{"formula": "amorphous In-Ga-Zn oxide (In:Ga:Zn = 2:1:2)", "case": "In atom (bonded to 6 O; 3.56 Å from the defect) at an O vacancy holding one H (charge +1; as H on metal; the missing O was bonded to 1 In, 1 Ga and 2 Zn; nearest metals Zn at 2.0 Å, Zn at 2.0 Å, Ga at 2.2 Å, In at 2.9 Å and Zn at 3.1 Å)", "xc": "HSE06 on r²SCAN geometries", "remark": "such values missed their lab check, which had only other elements; a learned potential made the glass; includes a lasting rearrangement of the glass", "indium-115 quadrupolar coupling C_Q [MHz]": 245}
{"formula": "solid Mo(C11H19N2)2(NtBu)2 (C11H19N2 has SMILES CC(C)(C)c1cc(C(C)(C)C)[n-]n1)", "case": "4 formula units per primitive cell of the P21/c molecular crystal", "xc": "r²SCAN+rVV10//rev-vdW-DF2", "remark": "the same calculation in rev-vdW-DF2 missed its lab check on differences between like compounds", "ΔE_sub (static, no vibrations) [kJ mol⁻¹]": 154.0, "enthalpy of sublimation at 298 K, estimated as the static sublimation energy minus 2RT [kJ mol⁻¹]": 149.1}
{"formula": "amorphous SiO2 with 4.1 F per nm²", "case": "intact adsorbed imidazole, coverage 0.69 per nm²", "xc": "r²SCAN on r²SCAN+rVV10 geometries", "remark": "one small patch, and a learned potential made the glass; the surface is metastable, as it has a lower form", "vacuum-level shift upon adsorption (vs. the adsorbate-free surface) [eV]": -0.62}
{"formula": "low-density a-InGaZnO4 model with ρ = 4.75 g·cm⁻³", "case": "O atom (bonded to 3 In and 1 Ga; 2.74 Å from the defect) at an O vacancy holding two H (charge +2; as one H on metal and a hydroxyl; the missing O was bonded to 2 In, 1 Ga and 1 Zn; nearest metals Ga at 1.9 Å, In at 2.2 Å, In at 2.6 Å, Zn at 2.6 Å and Zn at 3.5 Å)", "xc": "r2SCAN", "remark": "such values missed their lab check; a learned potential made the glass", "¹⁷O quadrupolar coupling constant C_Q [MHz]": 2.62, "EFG asymmetry parameter η": 0.37}